Simulation summary

GFN1-xTB (tight binding) gives 3R-NbS₂ (at 1 GPa) (remark: doubtful: it relaxed to a cell whose proportions differ from the given one's by over 8%) a DOS within ~0.2 eV of EF of 1.370 states/eV per atom and a Fermi-surface average of vF of 1.200 10⁵ m/s. LDA gives Cd₂Sn₂Se₃Te (Amm2) (remark: doubtful: it includes the strain energy of another functional's geometry) a heat of formation of -0.24 eV/atom. HSE06 gives PtCo₂Ni₂Al₅ (R3m) (remark: doubtful) a net magnetization of 0.35 μ_B/atom. HSE06+D3(BJ) gives VW3S4Se4 (Imm2) a calculated band-gap energy of 0.00 eV.